Simulation summary

formula & case & functional & remark & segregation energy from the same sort of site in bulk Al3Sc (negative if bound) at the most stable site [eV] \\
\hline
Ni substituting for Al at the Σ3 (112)[1-10] symmetric tilt grain boundary in L12 Al3Sc & 0.61 solute atoms per nm² & r²SCAN & not checked against measurements & -0.21 \\